First-principles data

At the r2SCAN level, an In atom (neighbours O at 2.02, 2.12, 2.14 and 2.39 Å; nearest metal Zn at 2.93 Å; 1.66 Å from the defect) with the most spin in its sphere at an O vacancy (charge +1; the missing O was bonded to 2 In and 2 Zn; nearest metals In at 1.7 Å, In at 2.1 Å, Zn at 2.4 Å, Zn at 2.7 Å and Zn at 2.9 Å) in a-InGaZnO (In:Ga:Zn = 5:1:6) (remark: a learned potential made the glass; it may ionize in a larger cell; this form is never the stable one in HSE06) shows a l = 0 component of the spin population in the atom's PAW augmentation sphere of 0.101 electrons, a p-projected spin density integrated over the atomic PAW sphere of 0.072 electrons and a net spin of d character in the atom's projector augmented-wave sphere of 0.005 electrons.
At the LAK on r²SCAN geometries level, an O atom (bonded to 3 In and 1 Ga; 3.61 Å from the defect) at an O vacancy (charge +2; the missing O was bonded to 2 In and 1 Ga; nearest metals Ga at 1.8 Å, In at 2.5 Å, In at 2.6 Å, In at 2.9 Å and In at 3.4 Å) in a-In-Ga-O (cation ratio In:Ga = 2:1) (remark: such values missed their lab check; a learned potential made the glass; includes a lasting rearrangement of the glass) shows a ¹⁷O quadrupole coupling constant (C_Q) of -2.62 MHz.
At the transition-state theory on optB88-vdW//r²SCAN+rVV10 level, H2 adsorbed on amorphous SiO2 with 4.1 OH per nm², carrying the product of Ru(chd)(CO)3 → Ru(chd)(CO)2* + CO (1.45 nm² cell, gas at 10 Pa) (remark: not checked against measurements; one patch of a glass that a learned potential made; the precursor's own reaction is doubtful; the slab has a lower form) shows a log10 of the fractional coverage of physisorbed or chemisorbed intact molecules in equilibrium with the gas at 250 °C, not counting reactions of -7.3.
According to HISS, an O vacancy with added F near the interface of amorphous Al2O3 on bixbyite In2O3(001) (0.1 Å into the amorphous Al2O3 from interface 1) (remark: one site in one model; a nearby site is lower; a lower state of another sort isn't counted; a lower structure may be missing; not checked against measurements) has a binding energy with respect to free atomic fluorine (positive if bound) for EF at the valence band edge of bixbyite-type In2O3 of 2.47 eV and a fluorine binding energy referenced to the isolated atom (Fermi energy at the center of the bixbyite In2O3 bandgap, positive if favorable) of 4.24 eV.
According to rev-vdW-DF2 on r²SCAN+rVV10 geometries, one CO molecule in Si32C16O48H32 supercell representing OSG (SiCOH) with one CH2 bridge per three oxygen bridges (at one cell's lowest site, centred 3.26 Å from the nearest atom of the undisturbed glass, closest contact O to H 3.07 Å) (remark: not checked against measurements; the glass is a bond-switching model) has a ΔE_sol (free gas → dissolved state, negative if exothermic) of -0.29 eV.
At the LC-ωPBE-D3(BJ)/SMD//B3LYP-D4 level, the wet-etch step in which HF in water breaks the Ga-P bond of the GaP cluster model Ga(OH)2(H2O)-PH2 (1 further explicit water, etchant at 1 mol/L, a path on which the metal first binds the new group) (remark: this method missed its lab check; in ωB97M-V/SMD it lies below a neighboring minimum, so is no barrier from that side; includes the metal's uptake of water; the metal may hold too few waters) shows a ΔG‡ for Ga-P bond cleavage via TS3 measured from the separated reactants at 25 °C of -10.8 kJ/mol.
At the HSE06 + Boltzmann transport with a constant mean free path level, TaSn2 (Fddd, #70) (r2SCAN structure, axes a < b < c) (remark: the same calculation in r2SCAN missed its lab check) shows an apparent carrier concentration from the magnitude of the mean Hall coefficient at 295 K of 10.2 ×10²² cm⁻³ and a Hall mobility at 295 K normalized to a 1 nm mean free path of 0.324 cm²/Vs.
According to r²SCAN+rVV10, MgCp2 adsorbed on bare cubic TaN(100), distorted (coverage 0.65 per nm², intact) (remark: partly dissociated, with a bond stretched by over 18%; the thin slab distorts; the surface is metastable, as it has a lower form) has a deformation energy of the substrate of 0.28 eV, an adsorbate deformation energy of 1.41 eV, an interaction energy of adsorbate and substrate frozen in their adsorbed geometries of -3.28 eV and a nonlocal vdW term of the adsorption energy of -0.74 eV.
At the a collision-limit estimate on ωB97M-V//PBE0-D3(BJ) level, the gas-phase reaction SeMePh → SeMe + Ph (remark: not checked against measurements) shows a log10 of an upper bound on the high-pressure rate constant in s⁻¹ at 200 °C of -15.1, a log10 of an upper bound on the high-pressure rate constant in s⁻¹ at 300 °C of -9.2 and a log10 of an upper bound on the high-pressure rate constant in s⁻¹ at 400 °C of -5.1.
At the LAK on r²SCAN geometries level, a metal with a share of the trapped electrons at an O vacancy (charge 0) in amorphous In-Ga-Zn oxide (In:Ga:Zn = 1:1:2) (remark: such values missed their lab check, which had only other elements; a learned potential made the glass; some sites may ionize in a larger cell; some sites aren't minima in HSE06; some sites include a lasting rearrangement of the glass) shows an average magnitude of C_Q = e²qQ/h for ¹¹⁵In over 12 sites where the species is In of 305 MHz, a magnitude of the ¹¹⁵In NQCC C_Q, lowest of 12 In-occupied sites of 94 MHz, a max abs(C_Q) for ¹¹⁵In over 12 sites where that atom is In of 438 MHz and a 1σ dispersion in the magnitude of C_Q (e²qQ/h) for ¹¹⁵In over 12 indium sites of 93 MHz.
According to r²SCAN+rVV10, a bilayer of α-In2Se3 (fourfold side up) on α-In2Se3 (fourfold side down) with its upper layer shifted 5/6 of the cell's long diagonal from AbBcA AbCcA stacking (sites lettered from the bottom, anions in capitals, AbBcA BcAaB is at 1/3) (remark: not checked against measurements) has an energy relative to AbBcA BcAaB stacking of 61.00 meV per unit cell and a d_int (distance between the layers' facing atomic planes) of 3.423 Å.
According to r²SCAN+rVV10, the reaction MoO2Cl2 → MoO2Cl* + Cl* (dissociative adsorption) on uncovered Cu(100) surface (1.01 nm² cell) has a transition-state Bader charge of the reacting Cu atom of 0.17 e, a transition-state Bader charge of the reacting Mo atom of 1.93 e and a transition-state Bader charge of the reacting Cl atom of -0.57 e.
According to ωB97M-V//ωB97X-D3(BJ), the reaction WF3Cl(g) → WF2Cl(g) + F(g) (remark: not checked against measurements; a ground state's spin is unsure) has a bond dissociation energy at 0 K of 5.18 eV.
According to RPBE on rescaled rev-vdW-DF2 geometries, one Hf atom filling a single Cu vacancy 3.5 Å beneath the Al-terminated (001) facet of CuAl2 (θ) (remark: the same calculation in rev-vdW-DF2 missed its lab check on pure metals; a host atom moved far off its site; metastable, as a structure with a displaced host atom lies lower) has a formation energy of substitutional Hf on the Cu site (referenced to the elemental solids) of 1.45 eV.
According to r2SCAN, an In atom (bonded to 5 O and 1 H; to 6 O without the defect; 2.15 Å from the defect) at an O vacancy holding two H (charge 0; as two H on metals; the missing O was bonded to 2 In, 1 Ga and 1 Zn; nearest metals Ga at 1.7 Å, Zn at 2.1 Å, In at 2.5 Å, In at 2.8 Å and Ga at 2.9 Å) in underdense amorphous InGaZnO4 of density 5.53 g/cm³ (remark: such values missed their lab check, which had only other elements; a learned potential made the glass) has a quadrupole coupling constant C_Q of ¹¹⁵In of 142 MHz and a quadrupole asymmetry parameter η of 0.65.
According to scalar-relativistic PBE0, a neutral Y atom interacting with a neutral Re atom in vacuum (lowest electronic state found, relative to the separate atoms) (remark: not checked against measurements) has an interaction energy ΔE_int at 0.8 Å of 604.4 eV, an interaction energy ΔE_int at 0.9 Å of 364.9 eV and an interaction energy ΔE_int at 1 Å of 221.8 eV.
According to a collision-limit estimate on r²SCAN-D4//PBE0-D3(BJ), the gas-phase reaction MgCpBr → MgCp + Br (remark: not checked against measurements) has a log10 of an upper bound on the high-pressure rate constant in s⁻¹ at 200 °C of -29.0, a log10 of an upper bound on the high-pressure rate constant in s⁻¹ at 300 °C of -21.1 and a log10 of an upper bound on the high-pressure rate constant in s⁻¹ at 400 °C of -15.5.
At the r2SCAN level, an O atom (neighbours Zn at 1.93 Å (which has 4 O), Zn at 1.95 Å (4 O), Zn at 1.95 Å (4 O), Zn at 2.31 Å (5 O); 2.36 Å from the defect) with the most spin in its sphere at interstitial H (charge 0; as H on metal; nearest metals Zn at 1.8 Å, Zn at 2.0 Å, In at 2.4 Å, Zn at 2.6 Å and In at 3.0 Å) in a-InGaZnO (In:Ga:Zn = 1:1:4) (remark: a learned potential made the glass; the structure isn't a minimum in HSE06; this form is never the stable one in HSE06) shows a l = 0 component of the spin population in the atom's PAW augmentation sphere of 0.005 electrons and a p-projected spin density integrated over the atomic PAW sphere of 0.194 electrons.
At the r2SCAN level, H_i in a-Ga-Zn-O (Ga:Zn = 1:2) (mean over sites) (remark: a learned potential made the glass; not checked against measurements; in r2SCAN it would probably ionise first at some sites) shows a lowest barrier for a single H hop between metal atoms, charge state -1 of 0.81 eV.
At the CCSD(T)//ωB97X-D3(BJ) level, gaseous SiFClBr2 (name: dibromochlorofluorosilane) (remark: not checked against measurements) shows an electron affinity (adiabatic) of 0.92 eV and an E(neutral) − E(anion) at the anion's equilibrium geometry of 2.76 eV.
At the ωB97M-V/C-PCM//B3LYP-D4 level, aqueous-phase Si–Br scission of SiH3-Br by the HF2⁻ ion (3 further explicit waters, etchant at 1 mol/L, associative path) (remark: this method missed its lab check) shows a Gibbs free energy of the reactant complex relative to the separated reactants at 25 °C of 31.7 kJ/mol, a free energy of the adduct intermediate relative to the isolated reactants at 25 °C of -39.9 kJ/mol and a ΔG(separated reactants → product complex) at 25 °C of -60.8 kJ/mol.
At the harmonic transition-state theory on rev-vdW-DF2 level, HCHO* dissociation to CH2* + O* over the hexagonal MoSi2(10-11) surface with Si termination (remark: this method missed its lab check on barriers) shows a base-10 logarithm of the forward reaction rate constant in s⁻¹ at 200 °C of 3.2, a base-10 logarithm of the forward reaction rate constant in s⁻¹ at 300 °C of 5.0, a base-10 logarithm of the forward reaction rate constant in s⁻¹ at 400 °C of 6.2, a log10 kb (s⁻¹ per site, unit coverages) at 300 °C of -4.4 and a log10 of the reaction probability per incident gas molecule at 300 °C of 0.0.
At the CCSD(T)//ωB97X-D3(BJ) level, the gas-phase dissociative ionization e⁻ + CF3CH2I → CF3⁺ + CH2I + 2 e⁻ (parent molecule: 1,1,1-trifluoro-2-iodoethane) shows a thermodynamic threshold (T = 0 K) of 13.16 eV.
At the transition-state theory on rev-vdW-DF2//r²SCAN+rVV10 level, the reaction Hf(NEtMe)4 → C12H31HfN4* + H* (by C-H scission; Hf(NEtMe)4 = tetrakis(ethylmethylamido)hafnium) at a full inhibitor layer of butanethiol (bound by BuSH → C4H9* + S* + ½ H2; 2.7 per nm²), less one molecule per cell, on clean (110) surface of tungsten (1.48 nm² cell, gas at 10 Pa) (remark: not checked against measurements; with estimated vibrations) shows an Arrhenius activation energy of the reaction from the adsorbed state at 250 °C of 0.25 eV, a log10(k/s⁻¹) from the adsorbed state at 250 °C of 7.0 and a lg of the reactive collision probability at the surface at 250 °C of -4.4.